Simulation summary

Task: estimate the r²SCAN result for the alpha-Si3N4 (21-31) surface in P31c (remark: may be polar).
Answer: surface energy per unit area 3.02 J/m²
Experimentally, Si3N4 (phase not stated) has a mean surface energy of 1.8 J/m² (powder, clean, not oxidised).

Task: estimate the r²SCAN result for KCa3Pd8 intermetallic in R3m.
Answer: net magnetization 0.00 μ_B/atom

Task: estimate the r²SCAN result for Li4Ta3NbO12 in R3.
Answer: net magnetization 0.00 μ_B/atom

Q: What does PBEsol give for LaPtAg in Cmcm?
A: The net magnetization is 0.00 μ_B/atom.

Task: estimate the r2SCAN+rVV10 result for the gallium telluride Ga2Te3 in Cc.
Answer: density 5.56 g/cm³, E_compound − E_competing phases -4 meV atom⁻¹ and E_coh 3.10 eV per atom
Experimentally, Ga2Te3 (F-43m) has a cohesive energy of 3.04 eV per atom (heats of formation). Experimentally, Ga2Te3 (α, F-43m) has a density of 5.57 g/cm³ (300 K).

Task: estimate the r2SCAN+rVV10 result for MgSbF5 in P21/c.
Answer: ω_max(Γ) without LO-TO splitting 596 1/cm, wavenumber of the most intense Raman band in the 120–400 cm⁻¹ region 239 1/cm, absolute Raman efficiency of the dominant line in the 120–400 cm⁻¹ window 45.3 10⁻⁹ per cm and steradian, integrated intensity of the strongest Raman peak between 120 and 400 cm⁻¹ relative to the whole spectrum 28 % and total Raman scattering efficiency in the 120–400 cm⁻¹ range (excluding LO modes) 91.8 10⁻⁹ per cm and steradian

Task: estimate the r2SCAN+rVV10 result for the rubidium silver phosphide Rb3Ag3P2 in R-3m.
Answer: shear modulus 12 GPa and modulus of elasticity in tension 31 GPa

Q: What does r2SCAN, for the best-conducting or the mean polarisation give for LaCuSi in P63/mmc (remark: above a zero of ε1 at 0.49 eV that is too damped to count)?
A: The lowest plasmon energy (best-conducting or mean polarization) is 13.38 eV.

Q: What does r2SCAN+U give for the beta-NiC2O4 (011) surface?
A: The valence band maximum below the vacuum level is 7.50 eV.

Q: What does Boltzmann equation in r2SCAN, with Ga's mass set to 114.8 give for the zinc gallium aluminum oxide Zn3GaAlO6 in R3m (temperature: 300, grain: 20, mass of: Ga, mass: 114.8)?
A: The directionally averaged κL at 300 K from the r2SCAN phonon BTE with one element's mass altered is 12.75 W m-1 K-1, the maximum directional κL at 300 K from the r2SCAN phonon Boltzmann transport equation with one element's mass modified is 14.63 W m-1 K-1, the smallest principal component of the lattice thermal conductivity tensor at 300 K from the Boltzmann transport equation with r²SCAN and a modified mass for one element is 8.98 W m-1 K-1, the lattice thermal conductivity anisotropy κ_max/κ_min at 300 K with one element's mass changed (BTE, r2SCAN) is 1.63, the direction-averaged κL at 300 K without isotope scattering (r2SCAN phonon BTE, modified atomic mass for one element) is 13.24 W m-1 K-1 and the mean relative phonon linewidth at 300 K (BTE, r2SCAN, one element's mass changed) is 2.00 %.

Q: What does HSE06 give for CdSb2F8 in C2/c (carriers: electrons)?
A: The smallest vertical energy difference, up to 5 eV, between the electron band and the next band near the conduction band edge in HSE06 is 0.18 eV.

Task: estimate the r²SCAN result for Na2TeO3 in P21/c.
Answer: net magnetization 0.00 μ_B/atom

Q: What does r²SCAN give for Ag2SiO3 in P212121?
A: The density is 6.01 g/cm³, the E_compound − E_competing phases is 13 meV atom⁻¹ and the E_coh is 4.71 eV per atom.
Experiment gives it a density of 6070 kg/m³ (orthorhombic).

Task: estimate the r²SCAN result for the cesium sodium indium chloride Cs2NaInCl6 in Fm-3m.
Answer: average volume per atom 29.6 Å^3/atom

Q: What does HSE06 give for Cu2GeTe2Se in Cc?
A: The computed minimum vertical gap between the valence and conduction bands is 0.27 eV.

Task: estimate the Boltzmann equation in r2SCAN result for GaGeO3 in P-31m.
Answer: off-diagonal share of the lattice thermal conductivity at 300 K from r2SCAN Boltzmann transport 2.00 %, highest-to-lowest directional ratio of lattice thermal conductivity κl at 300 K obtained by solving the BTE with r2SCAN force constants 1.49, worst-direction phonon thermal conductivity kph at 300 K (Boltzmann transport, r2SCAN) 20.09 W m-1 K-1, mean fractional phonon linewidth at T = 300 K from r²SCAN Boltzmann transport calculations 1.30 %, κl,avg (300 K, phonon BTE, r2SCAN) 26.71 W m-1 K-1 and r2SCAN orientationally averaged lattice thermal conductivity κ_lat for 20 nm grains at 300 K 5.3 W m-1 K-1